Calculated properties

formula & symmetry & system & functional & result \\
\hline
trigonal Te & P3₁21, no. 152 & substitutional Si (Si_Te) & HSE06 hybrid DFT & distance from the Si atom to its nearest neighbour, Te (charge 0) 2.53 Å; displacement of the Si atom from the lattice site (charge 0) 0.80 Å; distance from the Si atom to its nearest neighbour, Te (charge -2) 2.65 Å; displacement of the Si atom from the lattice site (charge -2) 0.10 Å \\
2H-MoTe₂ & P6₃/mmc, no. 194 & Si-for-Mo substitution (Si_Mo) & DD-RSH-CAM & distance from the Si atom to its nearest neighbour, Te (charge +1) 2.60 Å; displacement of the Si atom from the lattice site (charge +1) 1.17 Å; distance from the Si atom to its nearest neighbour, Te (charge 0) 2.60 Å; displacement of the Si atom from the lattice site (charge 0) 1.00 Å; distance from the Si atom to its nearest neighbour, Te (charge -1) 2.60 Å; displacement of the Si atom from the lattice site (charge -1) 0.93 Å \\